DFT results

Within HSE06, a Si atom occupying a N lattice site in AlN (aluminium nitride) (spin-polarized, total moment 2 μB at charge state +1 and 1 μB at charge state 0) (remark: such values missed their lab check) is found to have an energy released on relaxing charge state +1 from the equilibrium geometry of charge state 0 to its own of 0.74 eV, a S (q = +1, from the q = 0 geometry) of 16, an effective vibrational energy ħΩ of the charge +1 state along the +1/0 configuration coordinate of 39 meV, an energy released on relaxing charge state 0 from the equilibrium geometry of charge state +1 to its own of 0.80 eV, a S (q = 0, from the q = +1 geometry) of 15 and an effective vibrational energy ħΩ of the charge 0 state along the +1/0 configuration coordinate of 45 meV.

A complex of an O vacancy and a Li atom occupying a Zn lattice site in InGaZnO4 (indium gallium zinc oxide) (P2/m) (ordered cation arrangement, at the O site with 3 In and 1 Zn nearest neighbours, mean distance 2.12 Å, net magnetization 0 μB in charge state +1 and 1 μB in charge state 0, metastable structure in charge state +1) was studied in HSE06 (remark: one charge is never the lowest (negative U); such values missed their lab check), where its energy released on relaxing charge state +1 from the equilibrium geometry of charge state 0 to its own equals 1.00 eV, its S (q = +1, from the q = 0 geometry) equals 40, its effective vibrational energy ħΩ of the charge +1 state along the +1/0 configuration coordinate equals 20 meV, its effective vibrational energy ħΩ of the charge 0 state along the +1/0 configuration coordinate equals 20 meV and its emission bandwidth at 0 K for hole capture by a center of charge 0 equals 0.44 eV.

A Se atom occupying an O lattice site in m-hafnium(IV) oxide (O site type: 3 × Hf at mean 2.08 Å, spin polarization 1 μB at q = +1 and 0 μB at q = 0) was studied in DD-r2SCAN (remark: it has rearranged away from the named sites; one charge is never the lowest (negative U); such values missed their lab check), where its energy released on relaxing charge state +1 from the equilibrium geometry of charge state 0 to its own equals 1.04 eV, its S (q = +1, from the q = 0 geometry) equals 33, its effective vibrational energy ħΩ of the charge +1 state along the +1/0 configuration coordinate equals 26 meV, its energy released on relaxing charge state 0 from the equilibrium geometry of charge state +1 to its own equals 1.30 eV, its S (q = 0, from the q = +1 geometry) equals 39 and its effective vibrational energy ħΩ of the charge 0 state along the +1/0 configuration coordinate equals 28 meV.

Within DD-r2SCAN, Au at an interstitial site in 4H-carborundum (total magnetic moment 1 μB for q = 0 and 0 μB for q = -1, metastable configuration at q = 0) (remark: one charge is never the lowest (negative U); such values missed their lab check) is found to have an energy released on relaxing charge state 0 from the equilibrium geometry of charge state -1 to its own of 0.49 eV, a S (q = 0, from the q = -1 geometry) of 12, an effective vibrational energy ħΩ of the charge 0 state along the 0/-1 configuration coordinate of 35 meV, an energy released on relaxing charge state -1 from the equilibrium geometry of charge state 0 to its own of 0.47 eV, a S (q = -1, from the q = 0 geometry) of 11 and an effective vibrational energy ħΩ of the charge -1 state along the 0/-1 configuration coordinate of 37 meV.